## Al0.75Sc0.25N:Hf with compensating cation vacancies, layered hexagonal with the layers fixed flat, cation-site fractions 6.25% Hf and 2.08% vacant, clamped to the wurtzite phase's (0001) plane at -2% biaxial strain, one quasi-random Al32Sc12Hf3N48 cell
r2SCAN+rVV10 results
volume per cation site: 20.55 Å3
axial ratio c/a: 1.437
average biaxial film stress σ_f (compressive negative): -32.9 GPa

## a-In-Zn-O (cation ratio In:Zn = 2:1), In atom (neighbours O at 2.05, 2.14, 2.15 and 2.22 Å; nearest metal Zn at 2.91 Å; 2.17 Å from the defect) with the most spin in its sphere at an O vacancy with one H 3.1 Å away (charge 0; as H on metal; the missing O was bonded to 3 In and 1 Zn; the metals nearest to the vacant site are In at 1.8 Å, In at 2.2 Å, In at 2.2 Å, In at 3.4 Å and In at 3.5 Å)
r²SCAN results
remark: a learned potential made the glass; the structure isn't a minimum in HSE06; this form is never the stable one in HSE06
atomic s spin population ρ_s in the PAW sphere: 0.033 electrons
n_p↑ − n_p↓ within the atomic PAW sphere: 0.065 electrons
local d spin magnetization in the PAW sphere: 0.011 electrons

## aluminium nitride, Si_{N}, charge +1, 2 unpaired electrons, no free-carrier scattering, 1e20 defects/cm³, averaged over directions
PBEsol (partly with r2SCAN force constants) + T-matrix and Boltzmann transport results
remark: the same calculation in r2SCAN missed its lab check on dopants that give free carriers; the defect's scattering is probably a little low; leaves out scattering by the defect's spin or reorientation; from a small supercell, whose images affect the defect strongly; sensitive to a small gap between the defect's levels
phonon thermal conductivity at 200 K: 82.4 W m⁻¹ K⁻¹
phonon thermal conductivity at 400 K: 61.3 W m⁻¹ K⁻¹
phonon thermal conductivity at 600 K: 48.6 W m⁻¹ K⁻¹

## ZrO2 (polar orthorhombic Pca2₁) doped with Nd on 6.25% of the cation sublattice and charge-balanced by vacancies on 1.56% of O sites, clamped to the polar phase's (001) plane at 0% biaxial strain, in its own lowest orientation, one quasi-random Zr30Nd2O63 cell
r2SCAN+rVV10 results
remark: not checked against measurements
energy relative to the polar orthorhombic Pca2_1 film: 0.0 meV per formula unit

## intermediate complex in the gas-phase protolytic reaction between Nb(OH)3Cl2 and H2O forming Nb(OH)4Cl and HCl, singlet, whose only reacting bonds are the old H-O and the new Nb-O
ωB97X-D3(BJ) results
distance between the H and Cl atoms that become bonded in the reaction: 1.91 Å
Mayer bond order of the H–Cl bond formed in the reaction: 0.27

## H2S-covered zinc-blende ZnS(110) (one molecule per topmost Zn, degree of dissociation into SH and H equal to 1/3), band of the wag of SH2 bonded to Zn (mixed with the rock of SH2 bonded to Zn; the higher in wavenumber of 2 such; one mode per cell) at the reacting site before the step S-H* + SiMe3(NMe2) → S-SiMe3* + HNMe2, 1.2 nm² cell
rev-vdW-DF2 results
remark: not checked against measurements
integrated IR absorption intensity per cell, polarised along the surface normal: 0.0 km/mol

## EtOH adsorbed on bare tetragonal W2N(001), of the β-Mo2N type, coverage 0.68 per nm², intact
r2SCAN+rVV10 results
remark: the surface is metastable, as it has a lower form
d_min(O_ads-W_surf): 2.20 Å
maximum adsorption-induced C–O bond length change: 0.029 Å

## a-Ga-Zn-O (cation ratio Ga:Zn = 5:1), Zn atom (bonded to 3 O at 1.88 to 2.00 Å), defect-free, quenched sample 6
r2SCAN with semicore states results
remark: such values missed their lab check; a learned potential made the glass
nuclear quadrupole coupling constant C_Q of ⁶⁷Zn: 39.2 MHz